Computed values

At the r2SCAN level, Ga$_4$Al$_2$O$_9$ (C2/m) shows an E$_f$ of -2.5 eV/atom.
According to optB86b-vdW, RhSb2 (P21/c) has a net spin moment of 0.0 Bohr magnetons per atom.
At the Boltzmann equation in the hybrid HSE06 level, CrSnSbO$_6$ (P4$_2$nm) shows a relative coherence contribution to the lattice thermal conductivity at 300 K (BTE, HSE06) of 0.83 % and a mean phonon Γ/ω (HSE06, 300 K) of 0.6 %.
At the Boltzmann equation in r²SCAN+rVV10 level, BiCu3Se4 (I-42m) (remark: without scattering by electrons; metallic, and in good metals electrons carry most of the heat; the lattice part leaves out scattering by electrons, so may be too high) shows a charge-carrier thermal conductivity LσT at 300 K calculated with r²SCAN of 11.00 W m-1 K-1, a lattice thermal conductivity anisotropy κ$_{max}$/κ$_{min}$ at 300 K (dispersion-corrected r2SCAN) of 1.43, a lowest directional κ$_L$ at 300 K (r2SCAN+vdW) of 1.69 W m-1 K-1 and a direction-averaged lattice contribution to the thermal conductivity at 300 K from Boltzmann transport theory at the r2SCAN level of 2.18 W m-1 K-1.
According to r²SCAN+D4, AuGeTe (Pmn21) has a B$_0$ of 35 GPa.
According to r2SCAN, InGaSe3 (P61) has a r2SCAN-BTE κ$_l$ ∥ a at 300 K of 1.73 W m-1 K-1, a lattice thermal conductivity along the b axis at 300 K (BTE, r2SCAN) of 1.73 W m-1 K-1, a lattice thermal conductivity κ$_L$ in the c direction at 300 K from the phonon BTE with the r2SCAN functional of 2.12 W m-1 K-1, a Λ$_{50}$ at 300 K (phonon BTE, r2SCAN) of 77.1 nm, an isotope-pure κ$_{ph}$ at T = 300 K, averaged over directions (BTE, r2SCAN) of 1.88 W m-1 K-1 and a Γ$_{4ph}$/Γ$_{total}$ of heat-carrying phonons at 300 K (r2SCAN, BTE) of 7.0 %.
According to r2SCAN, a (131)-oriented Ti$_2$CuSi$_4$ surface (Cmcm) has a WF of 4.5 eV.
At the r2SCAN level, La$_3$YO$_6$ (R$\bar{3}$) shows a B$_0$ of 125 GPa.
According to r2SCAN, La$_3$Al$_2$ (Imm2) has a modulus of rigidity (G) of 26 GPa and a Young's modulus of elasticity of 66 GPa.
At the r2SCAN level, CaLaCu$_4$ (Immm) shows a lowest principal value of ρ$_e$-ph at 300 K from r2SCAN with any correction for spin-orbit interaction of 21.05 micro-ohm cm.
According to r2SCAN, a (111)-oriented Ho$_2$MgTiO$_6$ surface (P2$_1$/c) (remark: 4f levels left out) has an ionization energy of 6.7 eV.
According to PBE0, NaAuF$_4$ (I4/mcm) has a net spin moment of 0.0 Bohr magnetons per atom.
At the G₀W₀@r²SCAN level, MgTi$_4$N$_5$ (Immm) shows a hot-electron lifetime at 2 eV (G0W0) of 2.6 fs, a hot-electron inelastic mean free path at 2 eV calculated with G0W0 of 0.5 nm, a hot-electron inelastic mean free path at 5 eV calculated with G0W0 of 0.3 nm, a quasihole lifetime at 2 eV from one-shot GW of 6.9 fs and a hole λ$_{inel}$ (2 eV, G₀W₀) of 3.2 nm.
According to r2SCAN, a (101)-oriented Mn$_3$Sn$_2$ surface (Pnma) has a WF of 4.4 eV.
At the HSE06 level, Zr$_3$WN$_6$ (Cmc2$_1$) shows a computed smallest direct gap of 2.94 eV.
At the r²SCAN+U level, CrVO3 (R3c) shows a B$_0$ of 229 GPa.
According to Meep, on r²SCAN, FeCo$_6$Ga$_5$ (Cmmm) has an extinction ratio of the wire grid at 365 nm of 20.2 dB and a WGP transmittance at 365 nm of 65 %.
At the strained cells' levels (r²SCAN, without spin-orbit coupling) level, AgZn$_2$InTe$_4$ (I$\bar{4}$2m) shows a hole deformation potential of 2.5 eV.
At the HSE06 level, Sr2AsCl (R-3m) shows a computed energy band gap of 2.0 eV.
At the r²SCAN+U, with HSE06's ε∞ level, beta-B4CuO7 shows a static dielectric constant κ of 7.
At the Boltzmann equation in r²SCAN+U level, ilmenite NiTiO3 (R-3) (remark: without scattering by spins) shows a lattice thermal conductivity anisotropy κ$_{max}$/κ$_{min}$ at 300 K (r2SCAN+U, BTE) of 1.05, a smallest principal value of the lattice thermal conductivity tensor at 300 K from the Boltzmann transport equation with r²SCAN+U of 12.01 W m-1 K-1 and an average lattice thermal conductivity at 300 K (r2SCAN+U) of 12.2 W m-1 K-1.
At the r²SCAN+rVV10 level, the (010) surface of Ca3PbSe4 (Pmmm) shows a surface energy per unit area of 0.5 J m⁻².
At the r²SCAN, from the Fermi surface level, NaTi$_2$O$_4$ (Pnma) shows an average Drude plasma frequency of 1.61 eV.
At the r²SCAN+U level, Zn$_2$CoTeO$_6$ (C2/c) shows a density ρ of 5.97 g/cm^3 and a decomposition energy (negative if stable) of -17 meV atom⁻¹.